IrMn2Te6 in P-31m / r2SCAN+rVV10 / stiffness coefficient c11: 84.7 GPa / stiffness coefficient c12: 33.8 GPa / stiffness coefficient c13: 28.9 GPa / stiffness coefficient c33: 43.1 GPa / stiffness coefficient c44: 17.4 GPa / stiffness coefficient c15: 9.0 GPa
V3TiGe2C2 in P3m1 / r2SCAN / modulus of rigidity (G): 109 GPa / Young's modulus: 274 GPa / Poisson ratio: 0.26 / volumetric mass density: 6.35 g/cm3 / incompressibility K: 187 GPa / universal anisotropy: 0.51
V2CoRh5 in Pbam / r2SCAN / Fermi-level DOS projected onto V 3d orbitals (per eV per V atom): 0.50 / Fermi-level DOS projected onto Co 3d orbitals (per eV per Co atom): 0.67 / Fermi-level DOS projected onto Rh 4d orbitals (per eV per Rh atom): 0.45
Bi3Pd2Sr3 in Cmcm / r2SCAN+rVV10 / zz component of the Pd electric-field-gradient tensor in its principal axis system: 4.65 ×10²¹ V/m² / EFG asymmetry parameter η at the Pd site: 0.72 / Pd NQCC (absolute value): 74.1 MHz / highest Pd NQR frequency: 20.5 MHz
PaO5As in C2/c / HSE06 / theoretical smallest valence-to-conduction band separation at the same k-point: 5.10 eV / theoretical E_g^SOC: 4.78 eV / theoretical direct band gap with SOC: 4.78 eV
FeP3 in Im-3 / r2SCAN / Fermi-level DOS projected onto Fe 3d orbitals (per eV per Fe atom): 0.40 / Fermi-level DOS projected onto P 3p orbitals (per eV per P atom): 0.071
AgPd in Fd-3m / r2SCAN / stiffness coefficient c11: 179 GPa / stiffness coefficient c12: 125 GPa / stiffness coefficient c44: 67.7 GPa
ZnAg2Sr in Cmcm / r2SCAN / Im ε_inter at ħω = 3 eV: 3.1 / Im ε_inter at ħω = 5 eV: 3.0
Ga3Zn2Ca in P6/mmm / r2SCAN / Im ε_inter at ħω = 3 eV: 15 / Im ε_inter at ħω = 5 eV: 3.5
Pd6HfSb in P4/mmm / r2SCAN / Fermi-level DOS projected onto Hf 5d orbitals (per eV per Hf atom): 0.43 / Fermi-level DOS projected onto Pd 4d orbitals (per eV per Pd atom): 0.32 / Fermi-level DOS projected onto Sb 5s orbitals (per eV per Sb atom): 0.024 / Fermi-level DOS projected onto Sb 5p orbitals (per eV per Sb atom): 1.01
CuNiTe4 in C2/m / r2SCAN / 5p orbital population per Te atom (occupied states): 4.2 / occupied Te 5p band center relative to the Fermi level: -3.45 eV
In4ZnAu3Ba2 in P-4m2 / r2SCAN / ε′(633 nm): -13 / dielectric loss factor ε″ at 633 nm wavelength: 19
Cd2At3Br in Pmm2 / r2SCAN+rVV10 shifted to the HSE06 gap / static index of refraction (electronic only): 2.21 / ion-clamped dielectric constant: 4.90 / optical constant n at 589 nm: 2.42 / long-wavelength birefringence: 0.082 / birefringence at a wavelength of 589 nm: 0.100 / direct absorption edge (α = 1 μm⁻¹): 2.16 eV
Zn2AuLa3 in P4/mmm / r2SCAN / zz component of the Zn electric-field-gradient tensor in its principal axis system: 1.08 ×10²¹ V/m² / EFG asymmetry parameter η at the Zn site: 0.00 / Zn NQCC (absolute value): 3.19 MHz / highest Zn NQR frequency: 0.958 MHz
CrMnO4 in C2/m / r2SCAN+U / 3d orbital population per Mn atom (occupied states): 5.1 / occupied Mn 3d band center relative to the valence band maximum: -2.56 eV / 3d orbital population per Cr atom (occupied states): 3.9 / occupied Cr 3d band center relative to the valence band maximum: -4.99 eV / 2p orbital population per O atom (occupied states): 4.8 / occupied O 2p band center relative to the valence band maximum: -3.73 eV
Zn2K4GeSi in Amm2 / r2SCAN with spin–orbit coupling / spin-orbit-induced spin splitting in the valence band: 0.00 meV / k-linear spin-splitting coefficient of the valence band: 0.05 eV Å / magnitude of the conduction-band spin splitting: 0.00 meV
U3ScO10 in P-1 / r2SCAN+U / V/N: 14.9 Å^3/atom
Fe14Sr14O39 in P1 / r2SCAN+U / formation energy from the elements: -2.30 eV atom⁻¹
Al3EuSrO7 in Cmm2 / HSE06 / theoretical smallest valence-to-conduction band separation at the same k-point: 3.20 eV
AuPdSb in I4mm / r2SCAN / Im ε_inter at ħω = 3 eV: 14 / Im ε_inter at ħω = 5 eV: 7.5
La2Ni4Cu5 in Fmmm / r2SCAN / first-neighbor distance r(Ni–Cu): 2.44 Å / first-neighbor distance r(La–Ni): 2.88 Å
AlW4V5 in P4/mmm / r2SCAN / DOS(E_F): 0.62 per eV per atom
Sn2W3V3 in R32 / r2SCAN / unscreened Drude plasma energy: 3.02 eV / lowest plasmon frequency: 20.72 eV / solar energy absorption of an opaque layer: 40 % / luminous transmittance T_lum for a 10 nm thin film: 15 % / width of the energy range where the principal components of Re ε differ in sign: 0.00 eV / mean ε2 over 800–2500 nm (interband only, no Drude term): 40
FrCmS2 in R-3m / HSE06 / theoretical bandgap: 2.90 eV